Task: estimate the PBEsol result for the (110) facet of ordered Hf0.5Ti0.5N (P4/mmm, No. 123) (8.8 Å thick film).
Answer: surface energy 1.57 J m⁻²

Task: estimate the LAK result for the (110) surface of MgHfN2 (I-42d) (8.6 Å film) (remark: doubtful: it includes the strain energy of another functional's geometry).
Answer: surface energy 1.94 J m⁻²

Q: What does PBEsol give for an O substitutional on N in TaMoN (P4/nmm, No. 129) (1/8 substitution)?
A: The density of electronic states g(E) within roughly 0.4 eV on either side of the Fermi level is 0.292 states/eV per atom.

Task: estimate the PBEsol result for CdZnGa4O8 (F-43m, No. 216).
Answer: V/N 10.9 Å^3/atom

Task: estimate the LDA result for the (100) surface of Mg2CdHg2S5 (I-4m2) (4.1 Å film) (remark: doubtful: the cells may differ in a second way, such as a distortion that only some of them made, so their differences needn't come from the stated change).
Answer: electron affinity (EA) 4.03 eV

Q: What does r2SCAN give for Pb substituting for In (site 1 of 3) in In7PAs6 (R3) (1 in 14)?
A: The substitutional energy is 1.42 eV.

Q: What does r2SCAN give for the (100) surface of ZrTiGe2Si2 (C2) (10.9 Å film)?
A: The density of electronic states g(E) within roughly 0.2 eV on either side of the Fermi level is 0.446 states/eV per atom.

Q: What does PBEsol+D3(BJ) give for the (11-20) facet of β-potassium bismuth disulfide (6.2 Å thick film)?
A: The ionization energy is 4.18 eV.